- triclinic Sc8V7WO32 (P1): DFT (r2SCAN) (remark: the magnetic order is undecided) magnetization M 0.00 μB per atom
- orthorhombic RbSn3As3 (Pnma): r2SCAN+rVV10 magnetization M 0.00 μB per atom
- tetragonal MgNb2Al4 (I4/mmm): DFT (r2SCAN) magnetization M 0.00 μB per atom
- tetragonal Er5Tl3 (I4/mcm): r2SCAN+rVV10 (remark: 4f moments left out) magnetization M 0.00 μB per atom